Computed values

1. a 3-atom Ni cluster on monolayer WS2, lowest heaped or upright form: r²SCAN+rVV10 shortest Ni-Ni distance in the cluster 2.34 Å, closest contact with a surface S atom 2.08 Å, qB(cluster) 0.62 e, net spin magnetization of the cluster by Hirshfeld partitioning 2.0 Bohr magnetons, metal–support adhesion energy of the whole cluster, with the free cluster held in its adsorbed shape (positive if bound) 4.46 eV
2. Ni_4 on graphene, lowest-energy non-flat-lying structure: r²SCAN+rVV10 shortest Ni-Ni distance in the cluster 2.28 Å, closest contact with a surface C atom 2.08 Å, qB(cluster) 0.76 e, net spin magnetization of the cluster by Hirshfeld partitioning 2.7 Bohr magnetons, metal–support adhesion energy of the whole cluster, with the free cluster held in its adsorbed shape (positive if bound) 2.39 eV